DFT results

| Crystal | Space group | Functional | Result |
|---|---|---|---|
| Cs2BaPuO6 | Fm-3m | HSE | calculated bandgap energy 2.41 eV |
| Pt$_3$TeO$_8$ | P6$_3$mc | r²SCAN | d$_{NN}$(Pt–O) 2.01 Å; d$_{NN}$(Te–O) 2.14 Å |
| hexagonal CsCdCl3 | P63/mmc | r²SCAN+rVV10 | hole effective mass in the ab plane 1.5 m₀; m*$_h$,∥c 3.1 m₀ |
| Co$_5$Ca$_2$B$_4$ | Fmmm | r²SCAN | real part of the dielectric function at 633 nm 1.1; imaginary part of the dielectric function at 633 nm 16 |
| Tl₂ZnSnF₆ | R3̄ | r²SCAN shifted to the HSE06 gap | refractive index in the long-wavelength limit 1.90; ε$_∞$ 3.60; index of refraction at 589 nm 1.96; Δn (long-wavelength limit) 0.020; birefringence (λ = 589 nm) 0.030; Abbe number V$_d$ 20 |
| RhCoCsSe$_3$ | P2$_1$/m | r²SCAN+rVV10 | d$_{NN}$(Co–Se) 2.35 Å; d$_{NN}$(Rh–Se) 2.46 Å; d$_{NN}$(Cs–Se) 3.52 Å |
| In$_2$CuRbBr$_8$ | R$\bar{3}$ | r²SCAN+rVV10 | d$_{NN}$(In–Br) 2.53 Å; d$_{NN}$(Cu–Br) 2.65 Å; d$_{NN}$(Rb–Br) 3.86 Å |
| Ga$_4$Rh$_2$NiLa | R$\bar{3}$m | r²SCAN | σ$_{abs}$/V for a small spherical nanoparticle in water at λ = 400–700 nm 20 μm²/μm³; σ$_{abs}$/V for a small spherical nanoparticle in water at λ = 700–1350 nm 6.2 μm²/μm³ |